Calculated properties

r2SCAN meta-GGA predicts that a Ta substitutional on vanadium in tetragonal VIr (1 of 16 replaced) has a lattice constant a of 2.747 Å, a lattice constant c of 3.656 Å, a mean distance from the doped site to its 12 nearest neighbours of 2.758 Å and a change in volume per atom of 1.146 %.